DFT results

compound & symmetry & case & method & result \\
\hline
Mo2GaC MAX phase & P63/mmc & Cu substituting for Ga, 1 in 8 & PET-OMat-S (machine-learned potential) & substitution energy 0.93 eV \\
hexagonal WN2 (tungsten dinitride) & P6422 & (11-20) surface plane, 9.7 Å thick film & PBEsol & surface energy 2.57 J/m2 \\
rhombohedral CaSn2Bi2 & R-3m & - & PBEsol & formation energy -0.30 eV/atom \\
tetragonal Co4Pt4Ni & I4/mmm & - & PBEsol & volume 12.7 Å³/atom \\